DFT results

ZrNbGaC [P63mc] by PBEsol => electrical resistivity at 300 K 23.7 μΩ-cm
Al₂MoW₅ [P-4m2] by r2SCAN => electrical resistivity at 300 K 22.7 μΩ-cm